{"compound": "Ca2AgIn", "space_group": "P4/mmm", "method": "LDA (VWN)", "remark": "doubtful", "average band velocity magnitude at E_F [10⁵ m/s]": 4.714}
{"compound": "NaCaBN₂", "space_group": "I-4m2, No. 119", "method": "PBE0", "calculated lowest direct band-gap energy E_dir [eV]": 3.983}
{"compound": "PtAg3", "space_group": "Pm-3m", "method": "EAM (force field)", "volume per atom [Å³/atom]": 15.9}
{"compound": "nitrogen dioxide", "space_group": "Im-3, No. 204", "system": "at 4 GPa", "method": "DD-RSH-CAM", "calculated energy gap [eV]": 7.24}
{"compound": "Ti₂IrSi₂", "space_group": "P4/mbm, No. 127", "method": "BLYP", "volume per atom [Å³/atom]": 15.4}
{"compound": "CH₂P₄", "space_group": "P1, No. 1", "method": "rVV10", "wavenumber of the lowest-lying optical phonon at the Brillouin zone centre (negative if imaginary) [cm-1]": 50.48}
{"compound": "ZrScFePd", "space_group": "I4/mmm, No. 139", "method": "vdW-DF-cx", "remark": "doubtful: it includes the strain energy of another functional's geometry", "mixing energy relative to Zr₂FePd and Sc₂FePd in the P4/mmm structure [meV/atom]": -5.988}
{"compound": "Ti₄Ta₄CrMo", "space_group": "P-1, No. 2", "system": "-1.2% equibiaxial strain in (001)", "method": "HSE06 hybrid DFT", "volume per atom [Å³/atom]": 16.5}